{"compound": "InTe (indium monotelluride)", "system": "2D sheet, +0.5% in-plane biaxial strain", "method": "LDA", "electron affinity [eV]": 4.03}